Simulation summary

compound	space group	case	measured	theory	remark	maximum zone-center phonon frequency (no LO-TO splitting) [cm-1]
Al1 Mg2 O6 V1	No. 146	-	-	SevenNet-l3i5 (machine-learned potential)	without LO-TO splitting	693
MgZnMo2N4	P-3m1	-	-	DFT-PBEsol	without LO-TO splitting	748
Y3GaO	Pm-3m	-	-	MACE-MPA-0 (machine-learned potential)	without LO-TO splitting	378
Cr1 Ir1 Ni1 Ta1	No. 47	-	-	PET-OMat-S (machine-learned potential)	without LO-TO splitting	254
InAl2	I4/mmm	-	-	DFT-r2SCAN	without LO-TO splitting	275
C₂₀H₁₄N₂O₈	No. 2	under 2 GPa pressure	-	SevenNet-l3i5+D3(BJ) (machine-learned potential)	doubtful: it relaxed to a cell whose proportions differ from the given one's by over 8%; without LO-TO splitting	3212
Fe2 Sn1 Zr1	No. 225	-	-	PET-OMat-S (machine-learned potential)	without LO-TO splitting	227
S3 Se1 Ti1 W1	No. 156	-	-	rVV10	without LO-TO splitting	389
Cu1 P2 Zr6	No. 189	-	-	DFT-PBEsol	without LO-TO splitting	309
Hg3 Se2 Te1	No. 157	-	-	PET-OMAD-S (machine-learned potential)	without LO-TO splitting	170
Au1 Co3 In5 Sn3	No. 8	-	-	SevenNet-0 (machine-learned potential)	without LO-TO splitting	182
Ga3AlPSb3	Pmm2	-	-	PET-MAD-S 1.6 (machine-learned potential)	without LO-TO splitting	372
As1 In5 P2 Sb2	No. 119	-	-	DFT-PBEsol	without LO-TO splitting	293
Ba1 O2 Pb1	No. 123	-	-	DFT-HSE06	without LO-TO splitting	271
HfTa2Ir3Zn6	Cmm2	-	-	PET-OMat-S (machine-learned potential)	without LO-TO splitting	183
Ni8Sn3	C2/m	-	-	DFT-PBEsol	without LO-TO splitting	258
C₁₀H₂₀MgO₁₂	No. 2	under 0.5 GPa pressure	-	PET-OMat-S+D3(BJ) (machine-learned potential)	without LO-TO splitting	3516
ZrVSb	I4/mmm	-	-	PET-MAD-S 1.6 (machine-learned potential)	without LO-TO splitting	263
C2 Si2 Y3	No. 139	lattice fixed to that of U₃Si₂C₂	-	SevenNet-l3i5 (machine-learned potential)	without LO-TO splitting	904
C2Cl16Si6	P-1	-	-	PET-MAD-S 1.6+D3(BJ) (machine-learned potential)	without LO-TO splitting	860
Ba2SrCaS4	P2/m	-	-	PET-MAD-S 1.6+D3(BJ) (machine-learned potential)	without LO-TO splitting	257
FePt2Cd	P4/mmm	-	-	DFT-PBEsol	without LO-TO splitting	259
Co5 Cu1	No. 10	-	-	PET-OMat-S (machine-learned potential)	without LO-TO splitting	277
Gd4PtHg2Ga	Pmmm	-	-	DFT-r2SCAN	without LO-TO splitting	144
Ba1 Bi4 Cd4 S2 Sr3	No. 38	-	-	SevenNet-l3i5 (machine-learned potential)	without LO-TO splitting	254
Br1 H3 Sn1	No. 36	-	-	PBEsol+D3(BJ)	without LO-TO splitting	1906
F6 Pa1 Rb1	No. 67	-	-	PET-MAD-S 1.6+D3(BJ) (machine-learned potential)	without LO-TO splitting	562
Pt2Mg3	P-3m1	-	-	AM05	without LO-TO splitting	323
cubic potassium hexachlorotellurate	-	-	K2TeCl6 (phase not stated): highest zone-centre phonon = 301 cm⁻¹ (Raman-active A1g Te-Cl stretch, IR and Raman)	DFT-PBEsol	without LO-TO splitting	294
Ni4 Rh1 Ta1	No. 216	-	-	DFT-HSE06	without LO-TO splitting	429
Cd1 Hg2 O3	No. 36	-	-	DFT-r2SCAN	without LO-TO splitting	457
Fe5 Mn1 Ni6	No. 65	-	-	SevenNet-0 (machine-learned potential)	without LO-TO splitting	280